r2SCAN-D4//ωB97X-D3(BJ) run on the gas-phase silylation Rh(acac)(cod) + Si2H6 → Rh(SiH3)(cod) + SiH3OC(CH3)(CHC(CH3)(O)), acac: acetylacetonate, cod: 1,5-cyclooctadiene (remark: not checked against measurements) finished: reaction enthalpy ΔHr (298 K) = 116.2 kJ mol⁻¹
PBEsol ΔSCF on r2SCAN+rVV10 geometries run on bare GaN(10-10), O atom (in C2H3O2; bonded to C, and to Ga of the surface; one of 2 alike) of reacted acetic acid (split into C2H3O2 (on Ga) and H (on N)), coverage 1.01 per nm² (remark: not checked against measurements; other products may be lower) finished: O 1s binding energy shift relative to O bonded to C in gas-phase AcOH = -0.69 eV
r2SCAN + T-matrix and Boltzmann transport run on β-trisilicon tetranitride, Mg substitutional on Si, charge -2, no free-carrier scattering, 1e20 defects/cm³, averaged over directions (remark: this method missed its lab check on dopants that give free carriers; the defect's scattering is probably a little low; this method makes the pure crystal's conductivity far too high) finished: defect-induced thermal resistivity at 300 K = 4.4 m K/kW
transition-state theory on r2SCAN+rVV10 run on bare W(110), (cyclopentadienyl)tris(dimethylamido)hafnium adsorbed on a full inhibitor layer of 1,3-dimethylimidazol-2-ylidene (bound by IMe → C5H7N2* + ½ H2; 3.4 per nm²), less one molecule per cell,, 1.48 nm² cell, gas at 10 Pa (remark: not checked against measurements; with estimated vibrations) finished: log10 of the equilibrium fractional coverage of the molecular (non-dissociated) precursor state at 250 °C, ignoring its reactions = -6.3
HSE06-D3//r2SCAN+rVV10 run on H2O/amorphous InGaZnO4 adsorption system with a bare substrate, coverage 0.86 per nm², intact (remark: not checked against measurements; one small patch, and a learned potential made the glass; at best metastable, as a reacted form is lower in r2SCAN+rVV10) finished: E_slab+ads − E_slab − E_ads,free = -1.36 eV
PBEsol run on anatase polymorph of TiO2 with 1 Mg and 2 Ta incorporated substitutionally at Ti sites for every 8 formula units, lowest arrangement found, stress-free, space group Cm, the ideal anatase cell's axes a ≤ b (remark: the same calculation in r2SCAN+rVV10 missed its lab check; the cell is polar, so this may be a frozen ferroelectric's response) finished: ω_soft (E ∥ a) = 50 1/cm, soft-mode frequency (E ∥ b) = 44 1/cm, soft-mode frequency ωs in the c direction = 307 1/cm, fraction of the a-axis ionic permittivity due to the soft mode = 0.32, relative contribution of the soft mode to the lattice dielectric constant along b = 0.32, c-axis soft-mode contribution normalized to the c-axis ionic dielectric constant = 0.15
r2SCAN+rVV10 run on layered hexagonal (held flat) GaN with Sc on 50% of the cation sites, with the dopants filling adjacent basal planes in turn, stress-free, Ga24Sc24N48 cell finished: a = 3.579 Å, c lattice parameter = 4.362 Å
r²SCAN run on copper (Cu) (#225), defect pair of substitutional Co and the vacancy, in the lowest form on its migration path (remark: a rival form or path lies close; the same calculation in PBEsol missed its lab check) finished: principal value of the isotropic elastic dipole tensor, P (positive = expansive) = -3.4 eV
HSE06 on r2SCAN geometries run on amorphous Ga2O3, O atom (bonded to 3 Ga; 3.08 Å from the defect) at an O vacancy holding one H (charge -1; as H on metal; the missing O was bonded to 3 Ga; nearest metals Ga at 1.8 Å, Ga at 1.9 Å, Ga at 2.4 Å, Ga at 3.3 Å and Ga at 3.6 Å) (remark: such values missed their lab check; a learned potential made the glass; metals trap two of the electrons, and in HSE06 such forms are almost never as stable as charge +1) finished: oxygen-17 quadrupolar coupling C_Q = 6.35 MHz
r2SCAN-D4//ωB97X-D3(BJ) run on gaseous SF2, name: sulfur difluoride (remark: not checked against measurements) finished: vertical IE = 9.97 eV, VDE (anion) = 2.93 eV
ωB97M-V/SMD//B3LYP-D4 run on second transition state in the aqueous cleavage of the Ti-N bond of Ti(OH)3-NH2 (a cluster model of the oxidised surface of a nitride of Ti) by F⁻, 3 further explicit waters, etchant at 1 mol/L, a path on which the metal first binds the new group; at this point: Ti-N breaks finished: WBI of the Ti–N bond to the leaving group = 0.06, IAO partial charge of the central Ti = 1.45 e, net atomic charge of the leaving N from IAO population analysis = -0.86 e
PBEsol run on antipolar orthorhombic (Pbca) HfO2 co-doped with 3.12 cat.% La and 3.12 cat.% Ta, stress-free, one quasi-random Hf30LaTaO64 cell (remark: not checked against measurements) finished: shortest lattice parameter of the pseudocubic cell = 5.009 Å, intermediate pseudocubic lattice constant = 5.062 Å, length of the longest pseudocubic cell edge = 5.228 Å
ωB97X-D3(BJ) run on gaseous Sc(OMe)⁺, doublet, cation of: methoxoscandium finished: charge on the Sc atom from Hirshfeld population analysis (HPA) = 1.15 e, Hirshfeld charge on the methoxy ligand = -0.15 e, spin population (Hirshfeld) of the scandium atom = 1.00, methoxido ligand spin population from Hirshfeld analysis = 0.00
ωB97M-V//ωB97X-D3(BJ) run on process e⁻ + Ge(OH)4 → Ge(OH)3⁻ + OH (DEA, gas phase) (remark: not checked against measurements) finished: thermodynamic energy threshold E_thr at 0 K = 1.87 eV
rev-vdW-DF2//r2SCAN+rVV10 run on H-covered 4H-SiC(000-1) with bilayer steps, reaction H(g) + H* → H2(g) (abstraction by a radical) at a surface Si atom at a step's edge, 2.62 nm² cell (remark: not checked against measurements) finished: reaction energy with both reactants and products at infinite separation = -0.89 eV
r²SCAN run on aluminium (Al) (#225), (111) cleavage through a layer of substitutional Zr on Al sites, 3.63 Zr per nm² or 1 per 4 primitive cells of the plane, neutral cell, cut between atomic planes 2.30 Å apart (remark: not checked against measurements) finished: relaxed W_sep (total for the two surfaces) = 2.00 J/m^2
RPBE-D3//r2SCAN+rVV10 run on NH2/α-quartz SiO2(0001) (bare, Si–O–Si-terminated), coverage 0.70 per nm², intact (remark: not checked against measurements) finished: E_slab+ads − E_slab − E_ads,free = -0.17 eV
rev-vdW-DF2 run on SiC adsorbed on Ru(0001) finished: q_Bader(ads) = -0.35 e, work function shift on adsorption at 1 adsorbate per 1.02 nm² = -0.02 eV, maximum harmonic vibrational wavenumber of the adsorbate = 689 1/cm
HSE06 run on an O vacancy near the interface of SiO2 on 4H-SiC(11-20), 4.7 Å into the amorphous SiO2 from interface 2, at a site bonded to 2 Si (remark: one site in one model; a metastable level; this method missed its lab check) finished: thermodynamic charge-state transition energy (+1/0) measured from the valence band top of 4H-SiC = 0.06 eV, +1/0 transition level below the CBM of 4H-SiC = 3.07 eV, defect level (+1/0) above EV of a-SiO2 = 2.27 eV, trap depth below the conduction band of amorphous SiO2, +1/0 transition = 5.20 eV
r2SCAN-D4//PBE0-D3(BJ) run on gas-phase reaction InF → In + F (remark: not checked against measurements; spin-orbit coupling is treated only roughly) finished: bond dissociation enthalpy at 298 K = 523.5 kJ mol⁻¹
r²SCAN run on amorphous In-Ga-Zn oxide (In:Ga:Zn = 4:1:1), O atom (bonded to 3 In and 1 Zn; 3.38 Å from the defect) at an O vacancy holding two H (charge 0; as two H on metals; the missing O was bonded to 4 In; nearest metals In at 2.2 Å, In at 2.2 Å, In at 2.2 Å, In at 2.3 Å and In at 3.7 Å) (remark: such values missed their lab check; a learned potential made the glass; includes a lasting rearrangement of the glass) finished: oxygen-17 quadrupolar coupling C_Q = 2.49 MHz, ηQ = 0.70
ωB97M-V//ωB97X-D3(BJ) run on reactant complex of the gas-phase oxidative addition Ru(chd)(CO)2 + H2O → RuH(chd)(OH)(CO)2, singlet; chd: 1,3-cyclohexadiene (remark: not checked against measurements) finished: enthalpy relative to the separated reactants at 298 K = -53.1 kJ mol⁻¹
ωB97M-V//r2SCAN+rVV10 run on bare bixbyite In2O3(111), reaction HfCl4 → HfCl3* + Cl* (dissociative adsorption), 1.78 nm² cell (remark: r2SCAN+rVV10 missed its lab check on barriers; a lower path may exist; other bonds change too) finished: reaction barrier referenced to the starting point of the path = 0.23 eV, TS energy vs. separated reactants = -2.79 eV, barrier for the reverse reaction = 0.21 eV
harmonic transition-state theory on r2SCAN+rVV10//rev-vdW-DF2 run on surface reaction CHCC(C)CHCHC(ads) + O(ads) → CCHCHC(C)CC(ads) + OH(ads) on Ir(211) (remark: the same calculation in rev-vdW-DF2 missed its lab check on barriers) finished: log10 of the forward rate constant in site⁻¹ s⁻¹ at 200 °C and unit coverages = -3.2, log10 of the forward rate constant in site⁻¹ s⁻¹ at 300 °C and unit coverages = -0.4, log10 of the forward rate constant in site⁻¹ s⁻¹ at 400 °C and unit coverages = 1.6, log10(k_rev/s⁻¹) at 300 °C, per site at unit coverages = 1.3